Computed values

Formula & System & Method & Remark & Optical permittivity perpendicular to c & Optical permittivity along c \\
\hline
wurtzite ZnO with 16.7% Mg on the cation sublattice & (0001)-oriented film at +3% biaxial strain, single Zn$_{40}$Mg$_{8}$O$_{48}$ special quasirandom structure & r2SCAN+rVV10 & this method missed its lab check & 4.03 & 4.04 \\
wurtzite Al0.75Sc0.25N with P on 2.08% of the anion sites & stress-free, one quasi-random Al36Sc12PN47 cell & r2SCAN & the same calculation in r2SCAN+rVV10 missed its lab check & 4.87 & 5.14 \\
wz-AlN:B (25 at.% of cations) with B in unbroken [0001] columns & σ = 0, Al$_{36}$B$_{12}$N$_{48}$ supercell & r2SCAN & the same calculation in r2SCAN+rVV10 missed its lab check & 4.37 & 4.54 \\
wurtzite AlN with Hf on 12.5% of the cation sites and compensating vacancies on 4.17% of the cation sites & stress-free, one quasi-random Al40Hf6N48 cell & r2SCAN & the same calculation in r2SCAN+rVV10 missed its lab check & 4.57 & 4.78 \\
wurtzite GaN with 16.7% B on the cation sublattice & (0001)-oriented film at +1% biaxial strain, single Ga$_{40}$B$_{8}$N$_{48}$ special quasirandom structure & r2SCAN & the same calculation in r2SCAN+rVV10 missed its lab check & 5.42 & 5.58 \\
wurtzite AlN with 16.7% In on the cation sublattice & (0001)-oriented film at -2% biaxial strain, single Al$_{40}$In$_{8}$N$_{48}$ special quasirandom structure & LDA & the same calculation in r2SCAN+rVV10 missed its lab check & 4.81 & 5.11 \\
Ca/Ti co-substituted wurtzite GaN with cation-site fractions of 4.17% Ca and 4.17% Ti & relaxed lattice parameters and positions (zero stress), one Ga$_{44}$Ca$_{2}$Ti$_{2}$N$_{48}$ SQS, no configurational averaging & r2SCAN & the same calculation in r2SCAN+rVV10 missed its lab check & 5.55 & 5.73 \\
Li/Hf co-substituted wurtzite AlN with cation-site fractions of 12.5% Li and 25% Hf & relaxed lattice parameters and positions (zero stress), one Al$_{30}$Hf$_{12}$Li$_{6}$N$_{48}$ SQS, no configurational averaging & PBEsol & the same calculation in r2SCAN+rVV10 missed its lab check & 5.48 & 5.93 \\
Zn/Ti co-substituted wurtzite AlN with cation-site fractions of 8.33% Zn and 8.33% Ti & (0001)-oriented film at +1% biaxial strain, single Al$_{40}$Zn$_{4}$Ti$_{4}$N$_{48}$ special quasirandom structure & r2SCAN+rVV10 & this method missed its lab check & 4.73 & 5.11 \\
wurtzite ZnO with 33.3% Mg on the cation sublattice & (0001)-oriented film at -1% biaxial strain, single Zn$_{32}$Mg$_{16}$O$_{48}$ special quasirandom structure & r2SCAN & the same calculation in r2SCAN+rVV10 missed its lab check & 3.62 & 3.71 \\
wurtzite GaN with 4.17% Y on the cation sublattice & relaxed lattice parameters and positions (zero stress), one Ga$_{46}$Y$_{2}$N$_{48}$ SQS, no configurational averaging & PBEsol & the same calculation in r2SCAN+rVV10 missed its lab check & 5.97 & 6.14 \\
wurtzite Al$_{0.67}$Sc$_{0.33}$N in which Mg replaces 12.5% of the cations and 4.17% of the N sites are left vacant for charge compensation & relaxed lattice parameters and positions (zero stress), one Al$_{26}$Sc$_{16}$Mg$_{6}$N$_{46}$ SQS, no configurational averaging & r2SCAN & the same calculation in r2SCAN+rVV10 missed its lab check & 5.03 & 5.40 \\